According to LAK on r2SCAN geometries, an H atom (of a hydroxyl; nearest O at 0.980 and 1.81 Å; its O has Zn at 1.96 Å (which has 4 O), Ga at 2.01 Å (4 O)) at interstitial H (charge -1; as a hydroxyl; nearest metals Ga at 2.6 Å, Zn at 2.6 Å, Zn at 2.7 Å, In at 3.0 Å and Ga at 3.2 Å) in am-InGaZnO4 (remark: such values missed their lab check, which had only other elements; a learned potential made the glass; it may ionize in a larger cell; metals trap two of the electrons, and in HSE06 such forms are almost never as stable as charge +1; includes a lasting rearrangement of the glass) has a ²H quadrupole coupling C_Q (eQV_zz/h) of 0.244 MHz and an asymmetry parameter of the nuclear quadrupole interaction of 0.08.